| compound | symmetry | theory | energy of formation [eV per atom] |
|---|---|---|---|
| BaSbO2Cl | Cmcm | r2SCAN+rVV10 | -2.39 |